DFT results

AlInGa2Sb4 (space group P222) by WC (remark: doubtful) => electronic DOS in a window of about ±0.2 eV centered on the Fermi energy 0.397 states/eV per atom
BaGaGeH (space group P3m1) by WC => lowest ω_opt(Γ) (< 0 if imaginary) 103.8 cm-1
GdCoNi4 (space group Cmmm) by GGA-PBEsol => lattice constant a 4.883 angstrom, b-axis lattice constant 8.274 angstrom, cell length c 3.906 angstrom, ρ_calc 9.491 g/cc, mean NN distance 2.450 angstrom, distance from gadolinium to the closest atom in its first coordination shell 2.787 angstrom
Nb4C3N (space group Pmm2) by GGA-PBE => electronic DOS in a window of about ±0.4 eV centered on the Fermi energy 0.659 states/eV per atom, total-energy difference E − E(ordered Fmm2) -0.345 meV atom⁻¹
HZO (space group P-4m2), [110] axis strained by +1.6%, remaining dimensions unchanged by GGA-PBEsol => ΔE vs. the undeformed cell 3.919 meV atom⁻¹, uniaxial tensile stress (negative in compression) 7.559 GPa
RhCo (space group P-6m2), under biaxial strain of +1.2% in the (10-10) plane by GGA-PBE => electronic DOS in a window of about ±0.2 eV centered on the Fermi energy 1.054 states/eV per atom, Fermi velocity averaged over the Fermi surface 3.708 10⁵ m/s, spin polarization ratio near the Fermi energy -23.03 %, highest spin moment of any atom 1.988 μ_B
hafnium titanate (space group Pc), under biaxial strain of -1.6% in the (001) plane by GGA-PBEsol => lowest ω_opt(Γ) (< 0 if imaginary) 127.1 cm-1
Ti2CN (space group R-3m) by r²SCAN => mean atomic volume 9.8 Å^3/atom